{"formula": "La2TeS", "sg": "R3m", "case": "on the lattice of Y2TeS", "xc": "r²SCAN+SOC", "density of states within about 0.2 eV of the Fermi energy [states/eV per atom]": 0.163, "average Fermi velocity [10⁵ m/s]": 3.610}
{"formula": "Pd5Sn", "sg": "C2/m, monoclinic", "xc": "r²SCAN", "lowest optical-branch frequency at the BZ center (negative for an imaginary mode) [1/cm]": 78.93}
{"formula": "Hf6N2O", "sg": "P-31m, trigonal", "xc": "LDA", "density of states within about 0.2 eV of the Fermi energy [states/eV per atom]": 0.683}
{"formula": "Ti3Zn2Ga", "sg": "P4/mmm", "case": "-1.5% biaxial strain in the (001) plane", "xc": "HISS", "remark": "without LO-TO splitting", "ω_max(Γ) [1/cm]": 263}